gaseous InH2(SiMe3)⁺, doublet, in loosely held pieces, cation of: dihydrido(trimethylsilyl)indium by ωB97X-D3(BJ) => Hirshfeld charge on In 0.56 e, Hirshfeld spin population on the In atom 0.53
amorphous SiO2 with 4.1 OH per nm², reaction [C11H19O2]* + Ru(tmm)(CO)3 → [C11H19O2]Ru(tmm)(CO)2* + CO (Ru(tmm)(CO)3 = tricarbonyl(trimethylenemethane)ruthenium) at a full inhibitor layer of 2,2,6,6-tetramethyl-3,5-heptanedione (enol) (bound by Hthd + OH* → C11H19O2* + H2O; 1.4 per nm²), less one molecule per cell,, 1.45 nm² cell, gas at 10 Pa by transition-state theory on HSE06-D3(BJ)//r2SCAN+rVV10 (remark: not checked against measurements; from a constrained structure, not a true saddle; one patch of a glass that a learned potential made; the final products' energy is unknown; the slab has a lower form; with estimated vibrations) => log10 of the net rate per site in s⁻¹ at 150 °C, ignoring competing reactions -45.3, log10 of the net rate per site in s⁻¹ at 250 °C, ignoring competing reactions -37.0, log10 of the net rate per site in s⁻¹ at 350 °C, ignoring competing reactions -31.3
the reaction Ta(NH)I* → TaNI* + H* on N-terminated ε-TaN(10-11) by r2SCAN+rVV10//rev-vdW-DF2 (remark: the same calculation in rev-vdW-DF2 missed its lab check) => energy barrier for the surface reaction from the adsorbed initial state 0.87 eV
bare wurtzite ZnO(10-10), reaction Zn* + Hacac(g) → Zn(acac)* + H* (on O) at a top Zn atom (originally bonded to 3 O), 1.34 nm² cell by ωB97M-V//r2SCAN+rVV10 (remark: not checked against measurements) => reaction energy of the ligand's uptake -2.51 eV
clean InN (10$\bar{1}$0), reaction Zn (adatom) + In (top layer) → Zn (top layer) + In (adatom) (incorporation of an adatom), 1.61 nm² cell by r2SCAN+rVV10 => Bader charge of the Zn atom (as an adatom) 0.38 e, Bader charge of the Zn atom (in the top layer) 1.04 e
isolated neutral Mg–Ga diatomic system, lowest electronic state found, relative to the separate atoms by scalar-relativistic PBE0 (remark: not checked against measurements) => E$_{int}$ at R = 0.5 Å 740.3 eV, E$_{int}$ at R = 0.6 Å 433.9 eV, E$_{int}$ at R = 0.7 Å 263.8 eV, E$_{int}$ at R = 0.8 Å 157.2 eV, E$_{int}$ at R = 0.9 Å 95.61 eV, E$_{int}$ at R = 1 Å 60.42 eV
Li2MgIn in Fm-3m, (111) top surface, current along [10-1], single crystal with fully diffuse surfaces by r2SCAN + a Boltzmann size-effect model (remark: not checked against measurements; its bulk resistivity comes from a calculation that missed its lab check) => resistivity of a 5 nm wide square wire at 295 K 33.6 micro-ohm cm, resistivity of a 10 nm wide square wire at 295 K 21.0 micro-ohm cm, resistivity of a 20 nm wide square wire at 295 K 14.7 micro-ohm cm
bare Ru(0001), reaction C5H14NSi* + H2 → SiMe3(NMe2) + H* at a full inhibitor layer of (dimethylamino)trimethylsilane (bound by SiMe3(NMe2) → SiC5H14N* + ½ H2; 1.9 per nm²), 1.57 nm² cell by rev-vdW-DF2//r2SCAN+rVV10 (remark: r2SCAN+rVV10 missed its lab check on layers' densities and losses; a barrierless path may exist; includes a rearrangement of the surface; the adsorbed molecule has a nearly broken bond) => ΔE‡ (from the adsorbed state) 0.16 eV
rhombohedral lithium metaniobate (LiNbO$_{3}$) in R3c, No. 161, LiNbO3-type structure, in tension along [0001], other stresses relaxed by r²SCAN (remark: past the first instability in r2SCAN) => relative change in volume ΔV/V$_{0}$ under 27.5% tensile strain 22.2 %
wurtzite GaN with 8.33% Lu on the cation sublattice, (0001) film at -1% biaxial strain, one quasi-random Ga44Lu4N48 cell, lowest unconstrained path found for polarization reversal in 48 formula units by r2SCAN+rVV10 => transition-state volume per cation 23.55 Å3, lattice parameter ratio c/a of the transition-state structure 1.677, calculated bandgap (at the transition state) 2.31 eV
PtF$_{2}$ + F⁻ channel of DEA to gaseous PtF$_{3}$ by PBE0-D3(BJ)//ωB97X-D3(BJ) (remark: not checked against measurements) => thermodynamic threshold energy at 0 K -0.96 eV
low-density a-InGaZnO$_{4}$ (ρ = 5.53 g/cm³), O atom (bonded to 1 Ga and 2 Zn; to 2 Ga and 1 Zn without the defect; 3.55 Å from the defect) at interstitial H (charge -1; as a hydroxyl; nearest metals Zn at 2.3 Å, In at 2.6 Å, Zn at 2.9 Å, In at 2.9 Å and Ga at 2.9 Å) by HSE06 on r2SCAN geometries (remark: such values missed their lab check; a learned potential made the glass; metals trap two of the electrons, and in HSE06 such forms are almost never as stable as charge +1) => ¹⁷O quadrupole coupling constant (C_Q) -4.64 MHz
zincblende Si$_{0.5}$Ge$_{0.5}$, complex formed by a P-on-Ge substitution and a Si vacancy ($\mathrm{P_{Ge}}$–$\mathrm{V_{Si}}$), an ordered alloy, charge -1, spin 1, about C3v symmetry by PBEsol on HSE06 geometries (remark: the ground state is unsure) => spin population summed over all Ge atoms 1.18 electrons, spin population summed over all P atoms 0.01 electrons, spin population summed over all Si atoms 0.80 electrons
cubic diindium trioxide, C hopping between interstitial positions, path: the lowest for long-range travel, charge +4 by r²SCAN (remark: a rival form or path lies close; not checked against measurements) => activation volume for migration (positive when the barrier increases with pressure) -1.2 Å3, minimum ∂E$_{m}$/∂ε$_{biax}$ over orientations, (001) plane, tensile strain positive -74 meV/%, strain derivative of the migration barrier for biaxial strain in the (001) plane (tensile positive), maximum over orientations 67 meV/%, smallest signed change in migration barrier per unit tensile strain over all orientations, uniaxial stress along [110] -51 meV/%, maximum strain derivative of the migration barrier over orientations, uniaxial stress along [110] (tensile strain positive) 96 meV/%
GeH$_{4}$ adsorption on the pristine TiN(111) slab with Ti termination, coverage 1.08 per nm², reacted: split into GeH (on Ti) and 3 × H (on Ti), 3 Ge-H bonds opened by r2SCAN+rVV10 (remark: this method missed its lab check; may include a change of the slab's magnetic state; the slab's magnetism is unchecked; the slab's magnetism is probably much exaggerated) => E$_{ads}$ for reactive adsorption from the gas phase (negative if exothermic) -6.14 eV
the aqueous cleavage of the Si-Ge bond of Si(GeH3)3-GeH3 (a cluster model of SiGe) by water, 3 further explicit waters, in pure water, direct path with no adduct by PBE0-D3(BJ)/SMD//B3LYP-D4 (remark: this method missed its lab check; no saddle was found, so a constrained structure stands in for it) => G$_{rel}$(TS1) for Si-O formation, Si-Ge scission and H transfer (T = 25 °C, separated reactants = 0) 144.9 kJ mol⁻¹